formula  space group  case  theory  mean strain normal to the load axis [%]
GeMgN2  P3m1, #156  under uniaxial strain of +1.5% in the [0001] direction  r²SCAN  -0.257
Ge2PbSn  R3m, #160  under uniaxial strain of +0.5% in the [0001] direction  GGA-PBE  -0.107